Calculations on Ba2TaO3N (Cmcm) with DFT (r2SCAN) yield a gap slope with pressure of -5.1 meV/GPa, a calculated gap slope with log volume of 0.59 eV, a calculated least direct gap slope with log volume of 0.59 eV and a hydrostatic bulk modulus of 117 GPa.
With DFT (r2SCAN), we obtain for KYP4O12 (#4) a gap slope with pressure of 65.4 meV/GPa, a calculated gap slope with log volume of -3.59 eV, a calculated least direct gap slope with log volume of -2.98 eV and a hydrostatic bulk modulus of 54.9 GPa.
With r²SCAN+rVV10, we obtain for BaSrMnS3 (barium strontium manganese sulfide) (#62) a gap slope with pressure of -46.0 meV/GPa, a calculated gap slope with log volume of 2.16 eV, a calculated least direct gap slope with log volume of 2.16 eV, a log moment slope with log volume of 0.09 and a hydrostatic bulk modulus of 47.0 GPa.
With DFT (r2SCAN), we obtain for Cs2H6TeO6Cl2 (P21/c) a gap slope with pressure of 88.2 meV/GPa, a calculated gap slope with log volume of -1.66 eV, a calculated least direct gap slope with log volume of -1.68 eV and a hydrostatic bulk modulus of 18.9 GPa.
Calculations on Ag2BeGeSe4 (I-4) with DFT (r2SCAN) yield a gap slope with pressure of 47.1 meV/GPa, a calculated gap slope with log volume of -2.80 eV, a calculated least direct gap slope with log volume of -2.80 eV and a hydrostatic bulk modulus of 59.4 GPa.
With r²SCAN+U, we obtain for BaSrMnO4 (barium strontium manganese oxide) (#107) a gap slope with pressure of 23.8 meV/GPa, a calculated gap slope with log volume of -2.78 eV, a calculated least direct gap slope with log volume of -2.78 eV, a log moment slope with log volume of 0.38 and a hydrostatic bulk modulus of 117 GPa.
Calculations on Ruddlesden–Popper Li2SrNb2O7 (#139) with DFT (r2SCAN) yield a gap slope with pressure of 12.0 meV/GPa, a calculated gap slope with log volume of -1.10 eV, a calculated least direct gap slope with log volume of 0.39 eV and a hydrostatic bulk modulus of 92.0 GPa.
With r²SCAN+rVV10, we obtain for Ca6Te5Se (#12) a gap slope with pressure of -64.7 meV/GPa, a calculated gap slope with log volume of 2.80 eV, a calculated least direct gap slope with log volume of 1.38 eV and a hydrostatic bulk modulus of 43.2 GPa.